| compound | system | method | result |
|---|---|---|---|
| gaseous GeF2Cl2 | - | PBE0-D3(BJ) | Ge-F bond length (central atom to ligand) 1.700 Å; Ge-Cl bond length (central atom to ligand) 2.093 Å; intrinsic atomic orbital charge on the central Ge 1.54 e; net atomic charge of the central germanium atom by Bader partitioning 2.36 e |
| gaseous GeFI | name: fluoroiodogermylene | ωB97X-D3(BJ) | r(Ge-F) 1.752 Å; r(Ge-I) 2.521 Å; F-Ge-I bond angle 99 deg |
| the second transition state in the aqueous cleavage of the Ge-F bond of Ge(OH)3-F by H3PO4 | 3 further explicit waters, etchant at 1 mol/L, associative path; at this point: Ge-F breaks and H transfer | B3LYP-D4/C-PCM | Ge–F(leaving group) distance 2.468 Å; imaginary frequency magnitude 142 1/cm |
| gaseous GeF4 | name: germanium tetrafluoride | ωB97X-D3(BJ) | central atom–ligand distance d(Ge–F) 1.696 Å; smallest F–Ge–F bond angle 109 deg; largest F–Ge–F bond angle 110 deg |
| gaseous GeF2Br | name: bromodifluorogermyl radical | ωB97X-D3(BJ) | central atom–ligand distance d(Ge–F) 1.730 Å; r(Ge-Br) 2.289 Å; Br-Ge-F bond angle 109 deg; bond angle ∠(F–Ge–F) 104 deg |